{"formula": "AuGaO2(10-10) surface", "sg": "P63/mmc, No. 194", "case": "against: TiO2", "xc": "r²SCAN+rVV10", "semilocal ionisation energy [eV]": 5.18, "semilocal electron affinity [eV]": 4.92}
{"formula": "TlAlSi2As4", "sg": "Ima2", "case": "(100) surface", "xc": "r²SCAN+rVV10", "semilocal ionisation energy [eV]": 4.43, "semilocal electron affinity [eV]": 3.39}
{"formula": "NbO2Br", "sg": "P21/m", "case": "(001) surface", "xc": "r²SCAN+rVV10", "semilocal ionisation energy [eV]": 7.42, "semilocal electron affinity [eV]": 5.42}
{"formula": "YBi4O4Cl7(001) surface", "sg": "P-1, No. 2", "xc": "r²SCAN+rVV10", "semilocal ionisation energy [eV]": 7.83, "semilocal electron affinity [eV]": 4.41}
{"formula": "AsOCl(001) surface", "sg": "P4/nmm, No. 129", "xc": "r²SCAN+rVV10", "semilocal ionisation energy [eV]": 7.87, "semilocal electron affinity [eV]": 5.90}
{"formula": "BiNbO3Cl2(001) surface", "sg": "C2/m, No. 12", "xc": "r²SCAN+rVV10", "semilocal ionisation energy [eV]": 7.03, "semilocal electron affinity [eV]": 5.81}
{"formula": "NbIO6", "sg": "P312", "case": "(0001) surface", "xc": "r²SCAN+rVV10", "semilocal ionisation energy [eV]": 9.98, "semilocal electron affinity [eV]": 8.03}
{"formula": "ilmenite-type KSbO3(0001) surface", "xc": "r²SCAN+rVV10", "semilocal ionisation energy [eV]": 4.25, "semilocal electron affinity [eV]": 0.90}